Computed values

Crystal; Symmetry; Case; Method; Remark; V/N [Å³/atom]
Ag3PSe4; Pmn21; +0.8% biaxial strain in the (100) plane; r2SCAN meta-GGA; -; 25
orthorhombic Fe-Pd-Ag compound FePd3Ag; Cmcm, #63; -; HISS; doubtful: it relaxed to a cell whose proportions differ from the given one's by over 8%; 16